DFT results

With MACE-MPA-0 (machine-learned potential), we obtain for orthorhombic Zr2PbSnO6 (Pmm2, orthorhombic) (remark: without LO-TO splitting) a highest zone-center phonon frequency of 664 cm-1.
Experimentally, ZnS (phase not stated) has a band gap of 3.6 eV (300 K). With DFT-PBE, we obtain for ZnS (P63mc) (started as P63mc (form 1)) a calculated band gap of 2.02 eV.
With DFT (r2SCAN), we obtain for delta-TiH2 (Fm-3m, cubic) a density of states within about 0.2 eV of the Fermi level of 0.550 states/eV per atom and a mean Fermi velocity of 1.984 10⁵ m/s.
With DFT-PBE, we obtain for orthorhombic PtCoNbSi3 (Pmc21, orthorhombic) a net magnetic moment of 0.00 μB/atom.
In the lab, Mg2CaAs2 (P-3m1) shows a density of 3.4 g/cm³ (Al2CaSi2 type, X-ray density) and a = 4.34, c = 7.13 Å (Al2CaSi2 type, X-ray diffraction). Calculations on trigonal Mg2CaAs2 (P-3m1, trigonal) with DFT-PBEsol yield a density of 3.452 g/cm³, a mean distance to the nearest neighbour of 2.722 Å, a lattice constant a of 4.338 Å, a lattice constant c of 7.041 Å and a mean distance from the As site to its 7 nearest neighbours of 2.828 Å.
With SevenNet-0 (machine-learned potential), we obtain for cubic MnTiCa2O6 (Fm-3m, cubic) (in the Sr2TiMnO6 lattice) a bulk modulus of 130 GPa.
Calculations on an isolated sheet of ordered W0.5Mo0.5Se2 (both in-plane lattice constants changed by +1%) with rSCAN yield a hole mass (harmonic mean over directions) of 0.497 m_e, an energy relative to the unstrained cell of 2.615 meV/atom and a mean in-plane stress, positive in tension of 1.444 N/m.
Calculations on monoclinic MoTa5C6 (C2/m, monoclinic) with DFT-PBEsol yield a volume of 10.8 Å³/atom.